Simulation summary

PET-OMat-S (machine-learned potential) run on Sr6In2NF (Fm-3m), Sn substituting for In, 1 in 8 finished: energy of substitution = -0.93 eV
r2SCAN+SOC run on SrRu2BGe2 (P4/mmm), K substituting for Sr, 1 in 4 (remark: doubtful: it includes the strain energy of another functional's geometry) finished: energy of substitution = 1.52 eV